{"compound": "alpha-quartz SiO₂", "system": "boron–vacancy defect pair (B(Si)–V(O)), charge 0, C1 symmetry, local vibrational mode: the 2nd highest of 4", "method": "HSE06 at r2SCAN's lattice", "remark": "its lab check passed, but had no case like this", "harmonic wavenumber [cm-1]": 1365}
{"compound": "p(2×2) buckled-dimer reconstruction of clean Si(100)", "system": "band of the rock of CH3 bonded to C (mixed with the rock of CH3 bonded to N; rock of CH2 bonded to C and N; the highest in wavenumber of 4 such; one mode per cell) at the reacting site after the step Hf(NEtMe)4 → Hf(NEtMe)3* + NEtMe*, 1.2 nm² cell", "method": "rev-vdW-DF2", "remark": "the product may have lower forms", "harmonic wavenumber [cm-1]": 1191}